compound; case; method; ionization potential [eV]
HgPSeS2; sheet, on the lattice of HgSbSeS2; PBEsol; 6.13